Computed values

RPBE run on Co (space group P63/mmc), in tension along [10-10], other stresses relaxed (remark: not checked against measurements; in PBEsol an instability sets in before the peak) finished: ε_eng at peak tensile stress = 25 %
PBEsol run on HfC (space group Fm-3m), in tension along [111], other stresses relaxed (remark: not checked against measurements; in r2SCAN an instability sets in before the peak) finished: ε_eng at peak tensile stress = 35 %
PBEsol run on Cu3Sn (space group No. 59), D0a, axes ordered b < c < a, [100] tension with all other stress components relaxed to zero (remark: not checked against measurements) finished: ε_eng at peak tensile stress = 10 %
r²SCAN run on hafnium nitride (space group No. 225), stretched along [110], otherwise unconstrained (remark: not checked against measurements; in r2SCAN an instability sets in before the peak) finished: ε_eng at peak tensile stress = 35 %